DFT results

CGePb4Sn2 (R3m, No. 160)
functional: DFT-HSE06
K_0: 36 GPa

AsF5Rb2 (I4mm, No. 107)
functional: DFT-PBEsol
K_0: 18 GPa